Calculated properties

CF2 on GaAs(100)(2×2) terminated by As dimers carrying one H per dimer, molecular adsorption, coverage 0.78 nm⁻²
functional: RPBE-D3//r2SCAN+rVV10
remark: not checked against measurements; at best metastable, as a reacted form is lower in r2SCAN+rVV10; a bond of the surface opens
ΔE_ads (negative means binding): -1.00 eV